First-principles data

## Ti6Co2NiPd3 (space group Cmmm)
HSE06 results
density of states within about 0.4 eV of the Fermi level: 0.758 states/eV per atom

## Ge3Ta2Zr3 (space group P6_3/mcm, hexagonal), Mn-for-Zr substitution (MnZr), 1 in every 12 substituted
HSE06 results
density of states within about 0.4 eV of the Fermi level: 0.395 states/eV per atom
spin polarisation near the Fermi level: 2.23 %
net spin moment of the cell: 4.954 μB
largest spin moment on one atom: 4.334 μB

## AlNb5Sn2 (space group C2/c, monoclinic), Zr-for-Nb substitution (ZrNb) (15-fold site), 1 in every 20 substituted
HISS results
remark: doubtful: the cells may differ in a second way, such as a distortion that only some of them made, so their differences needn't come from the stated change
density of states within about 0.4 eV of the Fermi level: 0.408 states/eV per atom

## SnTi2 (space group Cmcm, orthorhombic), Sb-for-Sn substitution (SbSn), 1 in every 12 substituted
HSE06 results
density of states within about 0.4 eV of the Fermi level: 0.753 states/eV per atom

## CGeY3 (space group Cmcm, orthorhombic), neutral Ge vacancy defect (VGe), 30 atoms/cell
PBEsol results
density of states within about 0.4 eV of the Fermi level: 0.833 states/eV per atom

## CrTa5 (space group Cmmm, orthorhombic)
HSE06 results
density of states within about 0.4 eV of the Fermi level: 0.906 states/eV per atom

## stannite-type Cu2GeMnSe4
optPBE-vdW results
density of states within about 0.4 eV of the Fermi level: 0.181 states/eV per atom
spin polarisation near the Fermi level: 14.07 %
largest spin moment on one atom: 4.147 μB

## Heusler Co2FeSi, Zn-for-Fe substitution (ZnFe), 1 in every 8 substituted
rev-vdW-DF2 results
density of states within about 0.4 eV of the Fermi level: 1.037 states/eV per atom
spin polarisation near the Fermi level: -62.70 %
net spin moment of the cell: 38.34 μB
largest spin moment on one atom: 2.690 μB

## Mg3ScZr2 (space group C2/m, monoclinic), neutral Mg vacancy defect (VMg) (next to 8 Mg, 2 Sc and 2 Zr), 36 atoms/cell
PBEsol results
density of states within about 0.4 eV of the Fermi level: 0.947 states/eV per atom

## Pd2In3 (space group P-3m1), Sn substituting for Pd, 1 in 12
PBEsol results
remark: doubtful
density of states within about 0.4 eV of the Fermi level: 0.261 states/eV per atom

## HfSc3Zn4 (space group P4/mmm, tetragonal), neutral Sc vacancy defect (VSc) (site 1 of 2), 32 atoms/cell
r2SCAN results
density of states within about 0.4 eV of the Fermi level: 0.729 states/eV per atom

## Ru5Ni (space group R32)
HISS results
density of states within about 0.4 eV of the Fermi level: 0.657 states/eV per atom

## Mn2Co21B6 (space group Fm-3m)
BEEF-vdW results
density of states within about 0.4 eV of the Fermi level: 1.208 states/eV per atom
spin polarisation near the Fermi level: -36.89 %
largest spin moment on one atom: 3.050 μB

## SrCa3Pt (space group Pm-3m), neutral Sr-on-Pt antisite, 40-atom cell
SCAN results
density of states within about 0.4 eV of the Fermi level: 0.685 states/eV per atom

## CrFe3Ta2 (space group R-3m, rhombohedral)
mBEEF results
remark: doubtful
density of states within about 0.4 eV of the Fermi level: 0.954 states/eV per atom
spin polarisation near the Fermi level: -13.35 %
largest spin moment on one atom: 1.458 μB

## Ba3Fe2LaO9 (space group P-3m1, trigonal), neutral Fe vacancy defect (VFe), 30 atoms/cell
r2SCAN+rVV10 results
density of states within about 0.4 eV of the Fermi level: 0.229 states/eV per atom
spin polarisation near the Fermi level: -83.39 %
net spin moment of the cell: 12 μB
largest spin moment on one atom: 2.503 μB

## Sb8Se3 (space group C2/m), Br substituting for Se (3-fold site), 1 in 9
LDA results
density of states within about 0.4 eV of the Fermi level: 0.264 states/eV per atom

## AgAl4Co2Ni (space group Cmmm, orthorhombic), neutral Ag on the Al site (AgAl), 32 atoms/cell
r2SCAN results
density of states within about 0.4 eV of the Fermi level: 0.434 states/eV per atom

## C7Hf6Ti (space group R-3m, rhombohedral), neutral C self-interstitial (C(i)), 42 atoms/cell
PBEsol results
remark: doubtful: it relaxed to a cell whose proportions differ from the given one's by over 8%
density of states within about 0.4 eV of the Fermi level: 0.176 states/eV per atom

## AlCu2IrSc4 (space group R-3m, rhombohedral), Ta-for-Sc substitution (TaSc) (next to 3 Al, 4 Cu, 1 Ir and 6 Sc), 1 in every 16 substituted
optB88-vdW results
density of states within about 0.4 eV of the Fermi level: 0.633 states/eV per atom

## Sc3Si2 (space group P4/mbm, tetragonal), neutral Sc vacancy defect (VSc) (4-fold site), 30 atoms/cell
r2SCAN results
density of states within about 0.4 eV of the Fermi level: 0.799 states/eV per atom

## Hf6HgPb2 (space group P-62m, hexagonal)
rMGGAC results
density of states within about 0.4 eV of the Fermi level: 0.604 states/eV per atom

## Sc5Pd2Au (space group I4/mcm), neutral Sc-on-Au antisite, 32-atom cell
TASK results
density of states within about 0.4 eV of the Fermi level: 0.871 states/eV per atom

## paramontroseite O2V, Fe-for-vanadium substitution (Fe(V)), 1 in every 8 substituted
HSE06 results
remark: doubtful: the cell isn't fully relaxed
density of states within about 0.4 eV of the Fermi level: 0.000 states/eV per atom
net spin moment of the cell: 11 μB
largest spin moment on one atom: 4.099 μB